DFT results

Calculations on tetragonal MgHgPb2As4 (#82) with MACE-MPA-0 (machine-learned potential) (remark: without LO-TO splitting) yield a highest-frequency Γ mode without LO–TO splitting of 284 cm⁻¹.
With SevenNet-0 (machine-learned potential), we obtain for Sr2LuRuO6 (P4/mmm) (remark: not the ground state; without LO-TO splitting) a highest-frequency Γ mode without LO–TO splitting of 731 cm⁻¹.